First-principles data

Within r²SCAN, a (001)-oriented surface of orthorhombic CrCoP (space group Pnma) (13.1-Å-thick slab) (remark: doubtful) is found to have a surface formation energy of 2.1 J/m2.
A (010)-oriented surface of monoclinic Y6Bi3TeSe2 (space group C2/m) (12.8-Å-thick slab) was studied in r2SCAN+SOC, where its surface formation energy equals 1.0 J/m2.
A (110)-oriented surface of cubic lutetium polonide (space group Fm-3m) (8.7-Å-thick slab) was studied in GGA-PBEsol, where its surface formation energy equals 0.6 J/m2.
Within r2SCAN+SOC, a (11-20)-oriented surface of rhombohedral Sc2AsSe (space group R-3m) (5.7-Å-thick slab) (remark: doubtful: it includes the strain energy of another functional's geometry) is found to have a surface formation energy of 1.3 J/m2.
The (10-10) surface of HfZrSn (space group P-62m) (13.3 Å film) was studied in r²SCAN, where its surface formation energy equals 1.9 J/m2.
The (100) surface of LaRhSn3 (space group I4mm) (7.1 Å film) was studied in HSE (remark: doubtful: it includes the strain energy of another functional's geometry), where its surface formation energy equals 0.9 J/m2.
Within r2SCAN+D4+SOC, the (100) surface of Mg2InBi (space group Pmmn) (10.6 Å film) (remark: doubtful: the cells may differ in a second way, such as a distortion that only some of them made, so their differences needn't come from the stated change) is found to have a surface formation energy of 0.3 J/m2.
Within HSE12s, a (100)-oriented surface of tetragonal dirubidium chromium tetrachloride (space group I4/mmm) (12.4-Å-thick slab) (remark: doubtful: it includes the strain energy of another functional's geometry) is found to have a surface formation energy of 0.2 J/m2.
Within r²SCAN, a (100)-oriented surface of monoclinic Nb6Mo (space group C2/m) (15.3-Å-thick slab) is found to have a surface formation energy of 2.4 J/m2.
Within HSEsol, the (10-10) surface of Ta2Fe3Ga (space group P63/mmc) (8.3 Å film) (remark: doubtful: it includes the strain energy of another functional's geometry) is found to have a surface formation energy of 2.7 J/m2.
Within GGA-PBEsol, a (100)-oriented surface of tetragonal RaSr2F6 (space group I4/mmm) (8.4-Å-thick slab) is found to have a surface formation energy of 0.5 J/m2.
Within HSE, a (110)-oriented surface of cubic MgScGa (space group F-43m) (9.0-Å-thick slab) (remark: doubtful: it includes the strain energy of another functional's geometry) is found to have a surface formation energy of 1.1 J/m2.